crystal & system & theory & remark & log10 of the rate constant of crossing the barrier in s⁻¹ (from the adsorbed state, 25 °C) & log10 of the rate constant of crossing the barrier in s⁻¹ (from the adsorbed state, 250 °C) & log10 of the rate constant of crossing the barrier in s⁻¹ (from the adsorbed state, 600 °C) \\
\hline
SiO2(101) (α-cristobalite) with a surface hydroxyl density of 4.9 nm⁻² in the form of single silanols & etch step (*O)3SiF + HF(g) + H2O(g) → (*O)2SiF2 + *OH + H2O(g) (HF breaking the Si-O back bond, with H2O as the proton's relay; biaxially strained by +4%), periodic surface cell, 1.76 nm² in area & transition-state theory on HSE06-D3(BJ)//r2SCAN+rVV10 & r2SCAN+rVV10 missed its lab check on barriers & -8.5 & 0.1 & 4.6 \\